Simulation summary

stannous telluride, two-dimensional (2D) nanosheet
functional: GLLB-SC
remark: doubtful: the k-points may have missed a band edge, or a crossing of bands
calculated bandgap energy: 1.15 eV

α-quartz SiO2 in P3121
functional: GW (G0W0@PBE)
calculated bandgap energy: 8.70 eV
observed: band gap = 8.9 eV (hexagonal, direct)

fluorite titanium(IV) oxide
functional: HSEsol
calculated bandgap energy: 2.51 eV
observed: TiO2 (phase not stated): band gap = 3.2 eV (pure)

Ga3AlSb2As2 in #25
functional: HSE06@PBE
calculated bandgap energy: 0.85 eV